First-principles data

When the Ar interstitial in MgO is calculated with hybrid DFT (HSE06) (remark: the guest may have taken a host atom's site), the d_min(Ar–Mg), q = +2 is 2.32 Å.